Simulation summary

Ir diffusion in bulk fcc Rh by PBEsol (remark: the same calculation in r2SCAN missed its lab check) -> vacancy-mediated migration barrier of substitutional Ir on Rh sites, as an Ir–vacancy pair 2.42 eV